a free-standing (100) film of 5 cation layers cut from monoclinic (P21/c) Hf0.5Zr0.5O2, Hf and Zr in alternate planes, bare
functional: one-shot HSE06 on r2SCAN+rVV10 orbitals and geometries
remark: this method missed its lab check; the k-mesh can miss a band edge
ionization energy from the bulk VBM at the surface with the higher vacuum level: 8.57 eV
ionisation energy I from bulk Ev at the face with lower E_vac: 8.34 eV